Q: What does r²SCAN on HSE06 geometries give for Ga on Al's site next to a vacancy of O in θ-Al2O3 (C2/m) (charge -1, spin 1/2, on the Al site with 4 O at a mean 1.77 Å and the O site with 3 Al at a mean 1.79 Å, about C1 symmetry, nucleus: O with 3 Al at 1.75 to 1.89 Å, 1.89 Å from the atom with the most spin)?
A: The electric quadrupole interaction constant eQV_zz/h of O-17 is 2.54 MHz and the net unpaired spin inside the atomic Voronoi polyhedron is 0.055 electrons.

Q: What does r²SCAN on HSE06 geometries give for Ta on Hf's site next to Y on Hf's site in monoclinic HfO2 (P21/c) (charge +1, spin 1/2, about C1 symmetry, nucleus: O with 1 Ta at 1.90 Å, 1 Hf at 2.18 Å and 1 Y at 2.21 Å, 2.88 Å from the atom with the most spin)?
A: The electric quadrupole interaction constant eQV_zz/h of O-17 is -0.66 MHz and the net unpaired spin inside the atomic Voronoi polyhedron is 0.026 electrons.

Task: estimate the r²SCAN on HSE06 geometries result for the gallium-vacancy pair (Ga_Hf–V_O) in HZO (Pc) (polar orthorhombic phase, Hf and Zr in alternate (001) planes, charge 0, spin 1/2, on the O site with 2 Hf and 1 Zr at a mean 2.11 Å, about C1 symmetry, nucleus: O with 2 Zr at 2.09 to 2.21 Å, 1 Hf at 2.19 Å and 1 Ga at 2.27 Å, 2.27 Å from the atom with the most spin) (remark: this charge is never the stable one).
Answer: electric quadrupole interaction constant eQV_zz/h of O-17 -1.71 MHz and net unpaired spin inside the atomic Voronoi polyhedron 0.017 electrons